Calculated properties

At the vdW-DF2 level, the TiBr₄ adsorption complex on clean Co(0001) (not dissociated, surface concentration 1.19E14 cm-2) shows a shortest bond from adsorbate Ti to surface Co of 2.16 Å.